Computed values

trigonal VW2MoS8 [No. 156] / LDA / mean density of states in a window of roughly ±0.4 eV centred on E_F 0.209 states/eV per atom / largest on-site spin moment 0.000 μ_B
monoclinic SnSiO4 [No. 5] / PBEsol / lattice parameter a 5.243 angstrom / b 9.298 angstrom / c-axis length 8.909 angstrom / D_calc 3.224 g/cm^3 / nearest-neighbor distance averaged over all atoms 1.705 angstrom / angle between the a and c axes of the conventional cell 90.78 degrees
tetragonal GaBP2 [No. 115], -1% equibiaxial strain in (001) / PBE / V/N 16 Å3/atom
tetragonal YAl7N8 [No. 123], under 4.5 GPa / PBEsol / lattice parameter a 2.994 angstrom / c-axis length 16.34 angstrom / D_calc 4.417 g/cm^3 / nearest-neighbor distance averaged over all atoms 1.973 angstrom / minimum distance from Al to its nearest neighbors 1.946 angstrom / maximum first-shell bond length around aluminum 2.300 angstrom
GeSiO4 [Cmmm] / PBE / orientationally averaged effective hole mass (harmonic average) 1.327 mₑ / G_VRH 158.6 GPa / modulus of elasticity (Hill average) 391.2 GPa / ν (Hill average) 0.233 / aggregate compressional wave velocity V_P 9.449 km/s
rhombohedral Ru3WO8 [No. 148], +1.6% equibiaxial strain in (0001) / PBEsol / V/N 10 Å3/atom
rhombohedral GaAlP2 [No. 160] / GFN1-xTB (tight binding) / lowest zone-centre optic mode frequency (negative when imaginary) 82.32 cm-1
monoclinic Al2Ga2P3As [No. 6], uniaxially strained by +0.8% along [100] / HSE06@PBE / theoretical minimum vertical band gap 2.145 eV
monoclinic Ga6PAs5 [No. 8], -2.25% biaxial (001) strain at constant perpendicular cell length / GFN1-xTB (tight binding) / E_strain 10.56 meV per atom / direction-averaged in-plane stress σ_ip (positive for tension) -3.420 GPa
tetragonal La2Rh2Li [No. 127] / r2SCAN / mean density of states in a window of roughly ±0.2 eV centred on E_F 0.688 states/eV per atom
AuSn2 [Pbca], +1.5% biaxial strain in the (001) plane, other dimensions held / PET-MAD-S 1.6 (machine-learned potential) / E_strain 5.885 meV per atom / direction-averaged in-plane stress σ_ip (positive for tension) 2.433 GPa
tetragonal Fe2CoNi [No. 123], +0.5% equibiaxial strain in (001) / LDA / out-of-plane strain normal to (001) -0.514 %
rhombohedral Ga5NP2As2 [No. 160] / PBE / V/N 20 Å3/atom
HfTiGeSi3 [C2] / PBE / E_f -0.5 eV per atom
hexagonal MgZn2O3 [No. 186], uniaxially strained by +1.6% along [1-100] / PET-OMAD-S (machine-learned potential) / E_strain 1.088 meV per atom / axial stress under uniaxial loading (tensile positive) 1.884 GPa
monoclinic Ga4P3As [No. 6] / PET-MAD-S 1.6+D3(BJ) (machine-learned potential) / V/N 21 Å3/atom
orthorhombic Fe6Co5Ni [No. 65], +2% equibiaxial strain in (100) / EAM (force field) / E_strain 3.374 meV per atom / direction-averaged in-plane stress σ_ip (positive for tension) 2.457 GPa
WC-type TaN, under 3 GPa / LDA / mean density of states in a window of roughly ±0.2 eV centred on E_F 0.037 states/eV per atom
Sr2NbSnO6 [P4/mmm] / MACE-MPA-0 (machine-learned potential) / elastic constant C44 59.08 GPa / ν (Hill average) 0.269 / aggregate compressional wave velocity V_P 6.288 km/s / transverse elastic wave velocity in the polycrystal 3.534 km/s / Θ_D (elastic) 487.0 K
tetragonal Hg2SeTe [No. 115] / Stillinger-Weber (force field) / V/N 31 Å3/atom
tetragonal Li2MnCoAs2 [No. 115], +2.4% equibiaxial strain in (001) / PBE (remark: doubtful) / magnetization M 0.2 μB/atom
rhombohedral YGa3O6 [No. 146], -3% biaxial (0001) strain at constant perpendicular cell length / r2SCAN+D3(BJ)-ATM / effective mass of electrons 0.33 mₑ
VHfS2Se2, 2D sheet, +1.5% equibiaxial in-plane strain / PBEsol / magnetization M 0.2 μB/atom
trigonal YScAlN3 [No. 156], +1.5% biaxial (0001) strain at constant perpendicular cell length / PBE / theoretical VBM–CBM gap 0.4 eV